DFT results

According to PBEsol on HSE06 geometries, the (Mg_Al + Be_Al) complex in aluminum nitride (AlN) (charge state -1, total spin 1/2, point group approx. Cs) has a total spin-up minus spin-down population of the Al atoms of 0.02 electrons, a total spin-up minus spin-down population of the Be atoms of 0.00 electrons, a total spin-up minus spin-down population of the Mg atoms of 0.03 electrons and a total spin-up minus spin-down population of the N atoms of 0.95 electrons.